Computed values

HfS2 (P-3m1) with Re on 4.17% of the Hf sites (6.2×10²⁰ cm⁻³), bulk layered crystal, periodic array of neutral dopants, at the undoped r2SCAN+rVV10 lattice, no spin-orbit coupling; TASK on r2SCAN+rVV10 geometries (remark: not checked against measurements); mean energy of the majority-spin Re d level in the valence band above the valence band edge: -0.12 eV; bottom of the majority-spin Re d level in the valence band (above the valence band edge): -0.26 eV; top of the majority-spin Re-d-derived valence-band states above the valence band maximum: 0.01 eV; occupation of the Re d state in the valence band, majority-spin channel: 100 %; share on Re of the majority-spin Re d level in the valence band: 42 %